[RPBE//r2SCAN+rVV10] H-terminated Si(100)-(2×1), one H per dimer atom, etch step (*Si)2(*SiH)SiH + CF2(g) → (*Si)2SiH-CF2-*SiH (CF2 inserting into the Si-Si dimer bond), 1.18 nm² slab cell (remark: not checked against measurements): adsorption energy before reaction (negative if bound) = 0.14 eV, reaction energy (from the separated reactants to the product) = -1.76 eV